First-principles data

Calculations on Rb<sub>2</sub>MgGeO<sub>4</sub> [I-4] with DSH yield a calculated energy band gap of 7.6 eV.
With HISS, we obtain for ZrNbPd<sub>2</sub>Ga<sub>2</sub> [Pm] a calculated energy band gap of 0.0 eV.
With r²SCAN+D4, we obtain for BF<sub>2</sub> [P2<sub>1</sub>/c] a calculated energy band gap of 5.6 eV.
Calculations on BCuPt$_{2}$ [Imma, no. 74] with HSE yield a calculated energy band gap of 0.0 eV.